Compound, Symmetry, System, Theory, Remark, Lowest optical phonon at the zone centre (negative if imaginary) [cm⁻¹]
wurtzite cadmium selenide, -, +0.75% (0001) biaxial strain, PBEsol, -, 33.61
Zr₂Ti₂CN₃, R3̄m, -, MACE-MPA-0 (machine-learned potential), -, 118.2
Co₃Cu, P4/mmm, -, PET-OMat-S (machine-learned potential), -, 140.1
In₂AlP₃, P3̄m1, -, vdW-DF-cx, -, 84.82
HfSi₅C₆, P3m1, -, PBEsol, -, -25.67
Ag₆PbO₅, I4mm, -, MACE-MPA-0 (machine-learned potential), -, -43.62
Hf₂Cd, I4/mmm, -, MACE-MPA-0 (machine-learned potential), -, 81.26
ordered Sn₀.₅Ge₀.₅S, P4/mmm, -, PBEsol, -, -138.6
ordered Cd₀.₅Hg₀.₅S₀.₅Se₀.₅, P3m1, -, PBEsol, -, 26.84
In2SeS, P-6m2, +2% biaxial strain in the (0001) plane, PBE+D3(BJ), -, 20.47
Nowotny–Juza lithium zinc phosphide, -, -, CHGNet 0.3.0 (machine-learned potential), -, 167.8
Ti₃CN₂, P3̄m1, +0.5% (0001) biaxial strain, CHGNet 0.3.0 (machine-learned potential), -, 114.6
HfTaNiSi2, I-4m2, -, SevenNet-l3i5 (machine-learned potential), -, -68.02
MoSSe, P6̄m2, shear strain of +4.5% between the [112̄0] and [11̄00] directions, SevenNet-0+D3(BJ) (machine-learned potential), -, 18.03
Ti₂Ga, P6₃/mmc, at a pressure of 5 GPa, PET-OMat-S (machine-learned potential), -, 88.52
AlInCu2, P2/m, -, PBE, -, 23.29
ordered Hg₀.₂₅Zn₀.₇₅S₀.₅Se₀.₅, P3m1, -, Stillinger-Weber (force field), -, 44.10
Fe₃Pb, Fm3̄m, -, PBE, -, 145.0
NaLaTi₂S₆, Amm2, -, MACE-MPA-0 (machine-learned potential), -, -57.35
ordered Sc₀.₅In₀.₅N, P4/mmm, "uniaxial ε_[001] = +1.5%, ε⊥ = 0", PET-OMat-S+D3(BJ) (machine-learned potential), -, 154.4
Cu3In2GaO6, C2/m, -, MACE-MPA-0 (machine-learned potential), -, 76.58
KLa₂TaO₆, P2₁/c, -, MACE-MPA-0 (machine-learned potential), doubtful, -28.60
indium monotelluride (InTe), -, "isolated sheet, +1% equibiaxial in-plane strain", LDA, -, 31.48
MgCd₂SSe₂, Imm2, -, PBE, -, 44.70